Simulation summary

orthorhombic Br2 Cl2 Li1 Na3 [No. 35] was studied in r2SCAN+D3(BJ), where its mean atomic volume equals 28.8 Å³ per atom.
γ-stannous fluoride was studied in HSE06@PBE, where its calculated direct gap Eg,dir equals 4.834 eV.
Within DFT (LDA), trigonal ordered Ge0.25Si0.75(11-20) surface [No. 156] (5.8 Å film, hydrogen-capped) is found to have an E_vac − E_CBM of 3.13 eV.
tetragonal cobalt disilicide [No. 139] (under -1.2% of biaxial strain in the (001) plane) was studied in DFT (PBE), where its DOS within ~0.4 eV of EF equals 0.356 states/eV per atom.
Within DFT (PBEsol), monoclinic Al1 Ga1 In2 P4 [No. 8] is found to have an a of 14.87 Å, a cell parameter along the b axis of 3.993 Å, a unit-cell parameter c of 6.908 Å, a density ρ of 4.116 g cm⁻³, a mean nearest-neighbour (NN) spacing of 2.407 Å and an interaxial angle β in the conventional cell of 117.7 degrees.
CoAuSi4 [R-3m] was studied in PET-OMat-S (machine-learned potential), where its elastic tensor component C44 equals 14.27 GPa.
Within HSE06@PBE, Ga2AlPAs2 [Imm2] is found to have a calculated band gap Eg of 2.05 eV.
Experimentally, Ag (phase not stated) has a work function of 4.3 eV (average of many determinations). Within r2SCAN+D3(BJ), dhcp silver(0001) surface (11.7 Å film) is found to have a vacuum work function of 4.42 eV.
Experiment gives bulk Cd1 Mo1 O6 Te1 (tetragonal, P-421m) a band gap of 3.59 eV. Within HSE06@PBE, a freestanding sheet of tetragonal Cd1 Mo1 O6 Te1 [No. 113] (1 layer) is found to have a calculated direct gap Eg,dir of 4.835 eV.
A freestanding sheet of trigonal Cd2 In2 O5 [No. 164] (2 layers) was studied in vdW-DF-cx, where its IP equals 7.79 eV.
Within PBE+rVV10L+U, a freestanding sheet of chromium tribromide is found to have a net magnetic moment μ of 0.75 Bohr magnetons per atom.
Within r2SCAN+rVV10, the neutral tellurium self-interstitial in trigonal Hf1 Pt1 Se2 Te2 [No. 156] (24-atom cell, from the pure elements) (remark: doubtful: it includes the strain energy of another functional's geometry) is found to have a formation enthalpy of 2.86 eV.
Within MACE-MPA-0 (machine-learned potential), monoclinic ordered Zr0.5Ti0.5O2(010) surface [No. 7] (9.9 Å film) is found to have an E_surf of 0.60 J m⁻².
monoclinic Cl2 F2 K1 Rb3 [No. 6] was studied in HSE06@PBE, where its calculated band gap Eg equals 6.29 eV.
A freestanding sheet of rhombohedral Pb1 Se2 Sn1 Te1 [No. 160] (2 layers) was studied in optB86b-vdW (remark: doubtful), where its vacuum work function equals 5.96 eV.
monoclinic S4 Sn1 Ti1 [No. 12] was studied in PET-OMat-S (machine-learned potential) (remark: doubtful: it includes the strain energy of another functional's geometry), where its formation energy from the elements equals -0.75 eV atom⁻¹.
Within MACE-MPA-0 (machine-learned potential), monoclinic Co2 Ir1 Ni4 Pt1 Si8 [No. 8] is found to have a bulk modulus B of 174 GPa.
orthorhombic Pb2 Se2 Sn1 Te1(100) surface [No. 71] (8.7 Å film) was studied in PET-OMat-S (machine-learned potential), where its E_surf equals 0.19 J m⁻².
Within DFT (r2SCAN), a neutral aluminum-site vacancy (next to 9 Al and 2 Ru) in orthorhombic Al12 Co1 Ru1 [No. 38] (28-atom cell) is found to have a DOS within ~0.4 eV of EF of 0.295 states/eV per atom.
Within DFT (LDA), the (001) surface of C [Ia-3] (6.7 Å film, hydrogen-capped) is found to have an IP of 3.85 eV.
Substitutional bismuth on the calcium site (next to 2 Se and 4 Te) in cubic ordered CaTe0.75Se0.25 [No. 221] (6.25% Bi) was studied in DFT (PBEsol), where its a equals 6.219 Å, its average distance from the dopant site to its 6 nearest neighbors equals 3.157 Å and its change in cell volume per atom equals 0.688 %.
Within DFT (PBE), neutral antisite tungsten on the aluminum sublattice (site 4 of 5) in trigonal ordered W0.5Mo0.5Al5 [No. 149] (36-atom cell, from the pure elements) is found to have a formation enthalpy of 0.93 eV.
Within revPBE+D3(BJ), monoclinic As2 Ga3 In1 P2(010) surface [No. 8] (6.0 Å film) is found to have an E_vac − E_CBM of 4.57 eV.
orthorhombic Mg1 Na2 S1 Se1 [No. 24] was studied in MACE-MPA-0 (machine-learned potential), where its shear sound speed (polycrystalline) equals 2.390 km s⁻¹ and its θD from the mean sound velocity equals 263.8 K.
Within PW91, hexagonal As1 Pt1 Sr1(11-20) surface [No. 194] (6.4 Å film) is found to have a vacuum work function of 3.67 eV.
orthorhombic Co1 F4 Mg1(010) surface [No. 65] (13.2 Å film) was studied in DFT (PBEsol), where its largest on-site spin moment equals 2.640 μB.
A neutral selenium-site vacancy in orthorhombic Cu1 Ga1 S1 Se1 [No. 24] (32-atom cell) was studied in DFT (PBE), where its average outward breathing displacement of the defect's nearest neighbours equals 0.027 Å and its largest displacement of a host atom equals 0.569 Å.
Within DFT (PBE), the neutral oxygen interstitial in trigonal As1 Ga3 Sb2 [No. 156] (under +3% of biaxial strain in the (0001) plane ({111} on the underlying cubic axes), 24-atom cell, from the pure elements) (remark: doubtful: it includes the strain energy of another functional's geometry) is found to have a formation enthalpy of -0.95 eV.
Within DFT (r2SCAN), TiRuSi [Pnma] is found to have a DOS within ~0.4 eV of EF of 0.473 states/eV per atom.
Within PBE+D3(BJ), monoclinic I4 Pb1 Sn1 [No. 10] is found to have an εs of 19.4.
Within mBJ, Pb substituting for Bi in LiBiSn2O6 [R3] (1 in 4) is found to have a net magnetic moment of the simulation cell (spin only) of 1 μB and a largest on-site spin moment of 0.183 μB.
A freestanding sheet of Cu1 O4 Sn3 was studied in DFT (PBEsol) (remark: doubtful), where its vacuum work function equals 4.59 eV.